{"formula": "YTi15S32", "sg": "R-3m", "xc": "r²SCANh", "ρ_calc [g/cm3]": 3.15, "energy relative to the most stable decomposition products [meV per atom]": 46}
{"formula": "ordered GaAs0.875P0.125", "sg": "F-43m", "case": "gallium interstitial (Ga_i)", "xc": "a hydrogen-like model (on r²SCAN's band mass)", "remark": "a hydrogen-like estimate", "donor level below the CBM (DD-RSH-CAM) [eV]": 0.01}